DFT results

According to r2SCAN+rVV10, La₂InBi [Cmcm, no. 63] has a Fermi-level DOS projected onto La 5d orbitals (per eV per La atom) of 0.62, a Fermi-level DOS projected onto La 4f orbitals (per eV per La atom) of 0.037, a Fermi-level DOS projected onto In 5s orbitals (per eV per In atom) of 0.004, a Fermi-level DOS projected onto In 5p orbitals (per eV per In atom) of 0.23, a Fermi-level DOS projected onto Bi 6s orbitals (per eV per Bi atom) of 0.001 and a Fermi-level DOS projected onto Bi 6p orbitals (per eV per Bi atom) of 0.053.